Calculated properties

DFT (r2SCAN) gives CuAgAuGa (F-43m) an elastic stiffness constant C11 of 131 GPa, an elastic stiffness constant C12 of 128 GPa and an elastic stiffness constant C44 of 57.7 GPa.